Simulation summary

Q: What does r2SCAN meta-GGA give for Te2Ta2Se9 (Fdd2)?
A: The mean electron effective mass is 0.95 m_e.

Task: estimate the DFT (PBEsol) result for a 2D sheet of CrOBr.
Answer: mean electron effective mass 0.88 m_e

Q: What does PBE+D3 give for ordered Ge1.5Si1.5N4 (P-6, hexagonal) ((0001) biaxial strain, ε = +3%)?
A: The mean electron effective mass is 0.37 m_e.

Q: What does DFT (PBE) give for BiNbO4 (Cmmm, orthorhombic)?
A: The mean electron effective mass is 0.52 m_e.

Task: estimate the PW91 result for CdF2 (P4_2/mnm, tetragonal).
Answer: mean electron effective mass 0.43 m_e
Experiment gives CdF2 (Fm-3m) an electron mass of 0.4 m_e.

Q: What does DFT-LDA give for HfNiSn (F-43m, cubic) (fixed HfPdSn cell)?
A: The mean electron effective mass is 0.55 m_e.

Task: estimate the DFT-LDA result for ordered Mg0.4Zn0.6O (R3m, rhombohedral) (external pressure of 1.5 GPa).
Answer: mean electron effective mass 0.24 m_e

Task: estimate the DFT (PBE) result for 21R-SiC (-0.75% axial strain in the [0001] direction).
Answer: mean electron effective mass 0.45 m_e
As measured, unstrained SiC (phase not stated) has an electron mass of 0.6 m_e (mean value).

Task: estimate the DFT (PBEsol) result for Ba5As3H (P6_3/mcm, hexagonal) (remark: doubtful).
Answer: mean electron effective mass 0.27 m_e

Task: estimate the GFN1-xTB (tight binding) result for ordered Ge0.25Si0.75C (P3m1, trigonal) (+1.5% axial strain in the [0001] direction).
Answer: mean electron effective mass 0.60 m_e

Q: What does PBEsol+D3 give for ordered Mg0.5Zn0.5Cl2 (C2/m, monoclinic) (ε_biax = +1.6% in the (100) plane, all other strains zero)?
A: The mean electron effective mass is 0.41 m_e.

Q: What does DFT (PBEsol) give for CdBe3SeTe3 (Pmm2, orthorhombic) (remark: doubtful)?
A: The mean electron effective mass is 0.37 m_e.

Task: estimate the DFT (PBE) result for ordered Ga0.75Al0.25As (Pmm2, orthorhombic) ((100) biaxial strain, ε = +1%).
Answer: mean electron effective mass 0.03 m_e

Task: estimate the r2SCAN meta-GGA result for Na2AgI3 (P-3m1).
Answer: mean electron effective mass 0.27 m_e

Task: estimate the DFT (PBEsol) result for ordered Cd0.5Zn0.5S (P3m1, trigonal) ((0001) biaxial strain, ε = +1%).
Answer: mean electron effective mass 0.14 m_e

Q: What does r2SCAN meta-GGA give for ordered Ba0.5Sr0.5HfO3 (P4/mmm, tetragonal)?
A: The mean electron effective mass is 0.48 m_e.

Task: estimate the TPSS result for MgGeN2 (P3m1, trigonal) (remark: doubtful: the gap is so narrow that the bands may be inverted).
Answer: mean electron effective mass 0.10 m_e

Task: estimate the mBJ result for InSc5GaN7 (Cm, monoclinic).
Answer: mean electron effective mass 0.54 m_e

Task: estimate the GLLB-SC result for a 2D sheet of PbSnO2 (remark: doubtful).
Answer: mean electron effective mass 1.08 m_e

Task: estimate the DFT (PBEsol) result for Tl2LiSbI6 (Fm-3m, cubic).
Answer: mean electron effective mass 0.35 m_e

Task: estimate the DFT (PBEsol) result for Sc3AlN4 (Cmmm) (+1.6% biaxial strain in the (001) plane, other dimensions held) (remark: doubtful: the gap is so narrow that the bands may be inverted).
Answer: mean electron effective mass 0.18 m_e

Task: estimate the DFT (PBE) result for MgGeV2O8 (Amm2, orthorhombic) (remark: doubtful).
Answer: mean electron effective mass 1.48 m_e

Task: estimate the DFT (PBE) result for ordered Sc0.75In0.25N (Cmmm, orthorhombic) ((001) biaxial strain, ε = +2.4%).
Answer: mean electron effective mass 0.30 m_e

Q: What does RPBE give for LaLuNb2O8 (I-4) (remark: doubtful)?
A: The mean electron effective mass is 2.31 m_e.

Task: estimate the DFT (PBE) result for a 2D sheet of ordered Hf0.75Zr0.25Se2 (+1.5% uniaxial strain along the shortest lattice vector).
Answer: mean electron effective mass 0.34 m_e

Q: What does DFT (PBE) give for Al3V3N8 (R-3m, rhombohedral) (remark: doubtful)?
A: The mean electron effective mass is 0.94 m_e.

Task: estimate the rSCAN result for rock-salt KF (external pressure of 2.5 GPa).
Answer: mean electron effective mass 0.53 m_e

Task: estimate the optB88-vdW result for InAlSe3 (Cm).
Answer: mean electron effective mass 0.36 m_e

Task: estimate the vdW-DF result for Sn3ZrS4Se4 (P-3m1, trigonal).
Answer: mean electron effective mass 0.50 m_e

Q: What does DFT (PBEsol) give for NiZnTi2O6 (R3, rhombohedral) (-3% [1-100] uniaxial strain, lateral dimensions fixed) (remark: doubtful)?
A: The mean electron effective mass is 2.44 m_e.

Task: estimate the DFT (PBEsol) result for MgHg2S3 (Pmn2_1, orthorhombic) (remark: doubtful: the gap is so narrow that the bands may be inverted).
Answer: mean electron effective mass 0.07 m_e

Q: What does GLLB-SC give for PbGe3Se4 (Pm) (+1.5% biaxial strain in the (001) plane)?
A: The mean electron effective mass is 0.49 m_e.